- Cd5 Hg1 Se6 (R3), Bi_Se (site 3 of 4), 1 in 12: LDA (remark: doubtful: it includes the strain energy of another functional's geometry) substitutional energy 2.41 eV
- HfSnGe2O8 (Cmmm), (100) surface, 9.7 Å film: r²SCAN+rVV10 CBM depth below vacuum 6.71 eV
- Ca2 Ga1 Ir2 Si1 (P4mm), Mg_Ca (8-fold site), 1 in 8: r²SCAN+SOC electronic DOS in a window of about ±0.4 eV centered on the Fermi energy 0.346 states/eV per atom
- Sr2Pd3GaGe4 (C222), K substituting for Sr, 1 in 6: HSE06 electronic DOS in a window of about ±0.4 eV centered on the Fermi energy 0.357 states/eV per atom
- S3 Te5 W4 (Cm): rev-vdW-DF2 V/N 22.9 Å3/atom
- Fe1 Ga3 (P42/mnm): PBEsol+DMFT largest local d moment surviving at long times in the paramagnet 0.000 μB, largest equal-time local magnetic moment of any d shell 1.666 μB
- Ba1 Ga1 Mg1 Sn2(100) (I-4m2), 4.7 Å film: PBEsol E_surf 0.68 J/m2
- Ca5Ge3O11 (P-1), Sn substituting for Ge (site 2 of 3), 1 in 6: MACE-MPA-0 (machine-learned potential) substitutional energy 1.49 eV
- La4 S5 Se3 (P1): HSE06 density ρ 5.469 g/cm3, mean nearest-neighbour (NN) spacing 2.703 Å, a-axis length 4.175 Å, unit cell dimension b 8.311 Å, unit-cell parameter c 8.336 Å, average Se nearest-neighbor distance 2.504 Å
- Ca1 Sn1 Sr2 Te4 (P2/m), Pb_Sn, 1 in 4: PBEsol substitutional energy -0.27 eV
- Ge3Si2C (P3m1), Ga substituting for Si (site 1 of 2), 1 in 18: PET-OMat-S (machine-learned potential) substitutional energy 0.39 eV
- B2 C1 Ca1 Pt2 (I4/mmm), neutral V_C, 30-atom cell: PBEsol electronic DOS in a window of about ±0.4 eV centered on the Fermi energy 0.190 states/eV per atom
- Mg1 O2 Zn1 (Pmc21): PBEsol V/N 11.9 Å3/atom
- Ge2 In1 O7 Sc1 (C2), Zr_Sc, 1 in 4: HSE06 (remark: doubtful: it includes the strain energy of another functional's geometry) substitutional energy 1.85 eV
- VAl5, (10-10) film, about 13 Å thick ({11-20} on the underlying hexagonal axes), with In for the outermost Al: PBEsol+DMFT calculated energy gap 0.00 eV
- Al2 Ga1 Se3 (C2/m): rev-vdW-DF2 calculated energy gap 1.49 eV